Calculated properties

r2SCAN predicts that a 2D sheet of Mo1 Se4 Ta1 has a density of states within about 0.2 eV of the Fermi level of 0.476 states/eV per atom. PBEsol predicts that B8 Cr1 Mo1 [C2/m, No. 12] has a density of states within about 0.2 eV of the Fermi level of 0.104 states/eV per atom. PBEsol predicts that Ag3 Cu3 Sn2 [Pmm2, No. 25] ((001) biaxial strain, ε = +1%) has a density of states within about 0.2 eV of the Fermi level of 0.255 states/eV per atom and a mean in-plane stress, positive in tension of 1.021 GPa. PBEsol predicts that Au1 Cu1 Te1 [Cmcm, No. 63] has a density of states within about 0.2 eV of the Fermi level of 0.270 states/eV per atom. LDA predicts that C1 Mo1 V1 [P3m1, No. 156] (lattice fixed to that of TaVC) has a density of states within about 0.2 eV of the Fermi level of 0.514 states/eV per atom and a mean Fermi velocity of 4.388 10⁵ m/s. PBE predicts that O4 Ti1 V1 [I-4m2, No. 119] (under +4.5% shear between [110] and [001]) has a density of states within about 0.2 eV of the Fermi level of 0.544 states/eV per atom, a spin polarisation near the Fermi level of 95.87 %, a largest spin moment on one atom of 0.775 μB, an energy relative to the unstrained cell of 3.597 meV/atom and a shear stress of 2.289 GPa. LDA predicts that Mg5 Na2 Sn3 [I4/mmm, No. 139] (remark: doubtful) has a density of states within about 0.2 eV of the Fermi level of 0.292 states/eV per atom. PBEsol predicts that simple cubic Sb (remark: doubtful) has a density of states within about 0.2 eV of the Fermi level of 0.493 states/eV per atom. PBE gives Cr1 Fe3 O6 [R3, No. 146] (lattice fixed to that of TiFe3O6) a density of states within about 0.2 eV of the Fermi level of 0.581 states/eV per atom, a spin polarisation near the Fermi level of -6.42 % and a largest spin moment on one atom of 3.726 μB. r2SCAN predicts that 1T-CrS2 ((0001) biaxial strain, ε = +1.6%) has a density of states within about 0.2 eV of the Fermi level of 0.484 states/eV per atom, a mean Fermi velocity of 4.120 10⁵ m/s, a spin polarisation near the Fermi level of 67.99 % and a largest spin moment on one atom of 2.592 μB. PBE predicts that Ge1 Mo1 Si3 Ta1 [Amm2, No. 38] (+1.5% (001) biaxial strain, out-of-plane dimension fixed) has a density of states within about 0.2 eV of the Fermi level of 0.268 states/eV per atom. PBE gives SnTiReTe6 [Cm] a density of states within about 0.2 eV of the Fermi level of 0.457 states/eV per atom. LAK predicts that Hf1 La1 Na1 Nb1 O6 [F-43m, No. 216] has a density of states within about 0.2 eV of the Fermi level of 0.272 states/eV per atom. AM05 gives Cu1 In2 O6 Sn1 [P-6m2, No. 187] (at a pressure of 20 GPa) a density of states within about 0.2 eV of the Fermi level of 0.250 states/eV per atom, a spin polarisation near the Fermi level of 57.79 % and a largest spin moment on one atom of 0.524 μB. PBE predicts that Cu1 In1 Te2 [R3m, No. 160] ((0001) biaxial strain, ε = +1.6%) has a density of states within about 0.2 eV of the Fermi level of 0.118 states/eV per atom. PBE gives C11b Hf2Cu a density of states within about 0.2 eV of the Fermi level of 0.484 states/eV per atom and a mean Fermi velocity of 3.969 10⁵ m/s. revPBE gives MoWRu4Co2 [P-6m2] (+1% biaxial strain in the (0001) plane) a density of states within about 0.2 eV of the Fermi level of 1.135 states/eV per atom, a spin polarisation near the Fermi level of -2.08 % and a largest spin moment on one atom of 1.428 μB. PBEsol gives MoRu2Al [Fm-3m] (on the lattice of MoCo2Al) a density of states within about 0.2 eV of the Fermi level of 0.656 states/eV per atom and a mean Fermi velocity of 3.271 10⁵ m/s. PBE gives Ag1 Ni5 Sn2 [Pm, No. 6] a density of states within about 0.2 eV of the Fermi level of 0.714 states/eV per atom. vdW-DF-cx gives β-tin Si [I4_1/amd, No. 141] a density of states within about 0.2 eV of the Fermi level of 0.359 states/eV per atom and a mean Fermi velocity of 12.52 10⁵ m/s. PBE predicts that Bi1 K2 O6 Ta1 [P4/mmm, No. 123] (remark: doubtful) has a density of states within about 0.2 eV of the Fermi level of 0.207 states/eV per atom. PBEsol predicts that N1 Ta1 Ti1 [P4/nmm, No. 129] ((100) biaxial strain, ε = +1%) has a density of states within about 0.2 eV of the Fermi level of 0.983 states/eV per atom. r2SCAN+rVV10 predicts that TiCrN2 [P4/mmm] (-1.2% biaxial strain in the (110) plane) has a density of states within about 0.2 eV of the Fermi level of 0.276 states/eV per atom, a mean Fermi velocity of 6.413 10⁵ m/s, a spin polarisation near the Fermi level of -24.58 % and a largest spin moment on one atom of 2.524 μB. PBEsol gives C4 Hf1 Nb2 Ta1 [Cmmm, No. 65] (at a pressure of 1.5 GPa) a density of states within about 0.2 eV of the Fermi level of 0.330 states/eV per atom.